Calculated properties

Cu$_{2}$CdSiS$_{2}$Te$_{2}$ (C2) | r2SCAN+D3(BJ)-ATM | softest optical mode frequency at q = 0 (negative if unstable) 52.16 cm^-1
LiSrBi (P4/nmm) | GGA-PBEsol | softest optical mode frequency at q = 0 (negative if unstable) 54.59 cm^-1
Co$_{3}$Si (Pm$\bar{3}$m) | GGA-PBEsol | softest optical mode frequency at q = 0 (negative if unstable) 196.0 cm^-1
NaHg$_{2}$GaS$_{4}$ (I$\bar{4}$2m) | BLYP | softest optical mode frequency at q = 0 (negative if unstable) 23.62 cm^-1
Mg$_{3}$CdO$_{4}$ (Cmmm), under 5 GPa pressure | GGA-PBEsol | softest optical mode frequency at q = 0 (negative if unstable) 155.5 cm^-1 | lattice thermal conductivity (κ$_{xx}$ + κ$_{yy}$ + κ$_{zz}$)/3 at 300 K 10.96 W m⁻¹ K⁻¹ | average lattice thermal conductivity of the isotopically pure crystal at 300 K 11.34 W m⁻¹ K⁻¹
La$_{3}$Zn$_{2}$ (I4/mmm) | GGA-PBEsol | softest optical mode frequency at q = 0 (negative if unstable) 51.86 cm^-1 | basal-plane resistivity due to electron-phonon scattering at 300 K 65.73 μΩ cm | phonon-limited resistivity along the c axis at 300 K 157.5 μΩ cm | λ$_{ep}$ 0.737 | electron MFP at 300 K 2.271 nm
LiNbOsSn (F$\bar{4}$3m) | N12 | softest optical mode frequency at q = 0 (negative if unstable) 181.1 cm^-1 | mean electronic dielectric constant ε$_{∞}$ 25.26 | static refractive index n(0) averaged over directions 5.026 | n$_{e}$ − n$_{o}$ 0.000
Zr$_{2}$PtS$_{6}$ (P$\bar{3}$m1), +1% uniaxial deformation along [1$\bar{1}$00] | rVV10 | softest optical mode frequency at q = 0 (negative if unstable) 27.02 cm^-1
KSrPdAg (Amm2) | GGA-PBEsol | softest optical mode frequency at q = 0 (negative if unstable) 70.48 cm^-1 | λ$_{ep}$ 0.176 | electron MFP at 300 K 17.25 nm
titanium nitride bromide (R$\bar{3}$m) | optB88-vdW | softest optical mode frequency at q = 0 (negative if unstable) 81.30 cm^-1
rubidium tellurite (P321) | r²SCAN | softest optical mode frequency at q = 0 (negative if unstable) 60.62 cm^-1 | mean electronic dielectric constant ε$_{∞}$ 2.692 | static refractive index n(0) averaged over directions 1.641 | n$_{e}$ − n$_{o}$ -0.043
Ba$_{3}$SSe$_{2}$ (P$\bar{3}$m1) | GGA-PBEsol | softest optical mode frequency at q = 0 (negative if unstable) 62.11 cm^-1 | mean electronic dielectric constant ε$_{∞}$ 5.344 | directionally averaged linear coefficient of thermal expansion (CTE) at 300 K 13.38 ppm/°C | linear thermal expansion coefficient perpendicular to the c axis at 300 K 13.41 ppm/°C | linear thermal expansion coefficient parallel to the c axis at 300 K 13.29 ppm/°C | thermodynamic Grüneisen parameter γ$_{th}$ at 300 K 1.424
SnSeTe (P$\bar{3}$m1), -3% (0001) biaxial strain | DFT-LDA (remark: doubtful: it relaxed to a cell whose proportions differ from the given one's by over 8%) | softest optical mode frequency at q = 0 (negative if unstable) 23.94 cm^-1
InAl3P3Bi (P3m1) | GGA-PBEsol | softest optical mode frequency at q = 0 (negative if unstable) 34.98 cm^-1
SrZn5 (P6/mmm) | HSE | softest optical mode frequency at q = 0 (negative if unstable) 88.57 cm^-1
Mg$_{2}$SeTe (R3m), -1.2% (0001) biaxial strain | r²SCAN | softest optical mode frequency at q = 0 (negative if unstable) 48.49 cm^-1
Zn$_{3}$CdSe$_{4}$ (Amm2) | r²SCAN | softest optical mode frequency at q = 0 (negative if unstable) 17.01 cm^-1
MnZnGa (P4/nmm) | HSE (remark: doubtful) | softest optical mode frequency at q = 0 (negative if unstable) 64.31 cm^-1
Ta3W2 (I4/mmm) | GGA-PBEsol | softest optical mode frequency at q = 0 (negative if unstable) 79.13 cm^-1
Na2SnTeO6 (R3), +2% uniaxial strain along [0001] | r2SCAN+D3(BJ)-ATM | softest optical mode frequency at q = 0 (negative if unstable) 144.6 cm^-1 | mean electronic dielectric constant ε$_{∞}$ 3.071 | static refractive index n(0) averaged over directions 1.752 | n$_{e}$ − n$_{o}$ -0.194
LuCo$_{2}$Ge$_{2}$ (I4/mmm), -3% uniaxial deformation along [001] | GGA-PBEsol | softest optical mode frequency at q = 0 (negative if unstable) 110.8 cm^-1
Hg$_{3}$As$_{2}$I$_{2}$ (C2/m), under 2 GPa pressure | r2SCAN+D3(BJ) | softest optical mode frequency at q = 0 (negative if unstable) 28.30 cm^-1
W$_{4}$Mo (Fmmm), +2.4% uniaxial deformation along [010] | EAM (force field) | softest optical mode frequency at q = 0 (negative if unstable) 76.83 cm^-1
MnP-type platinum silicide, -2% uniaxial deformation along [001] | r²SCAN | softest optical mode frequency at q = 0 (negative if unstable) -34.69 cm^-1